Calculated properties

At the PET-MAD-S 1.6 (machine-learned potential) level, the (110) surface of Ti4MoBi (C2/m) (12.9 Å film) shows a surface energy per unit area of 1.60 J m⁻². According to vdW-DF, a tin atom occupying an aluminum lattice site (Sn(Al)) in triclinic Au-Al compound Au5Al2 (P-1) (1 out of 8) (remark: doubtful: it includes the strain energy of another functional's geometry) has a substitutional energy of 1.14 eV.